Crystal & Space group & System & Theory & Density of states within about 0.4 eV of the Fermi level [states/eV per atom] \\
\hline
Pd$_{3}$Tl$_{2}$Se$_{2}$ & R$\bar{3}$m & neutral Pd vacancy defect, 28-atom cell & OFR2 & 0.519 \\